First-principles data

According to MACE-MPA-0+D3(BJ) (machine-learned potential), In2AlGaZn2O8 (R3m) (remark: doubtful: the cell and its end members may not have kept one structure) has a ΔE_mix vs. R3m InGaZnO4 and R3m InAlZnO4 of 1.755 meV atom⁻¹.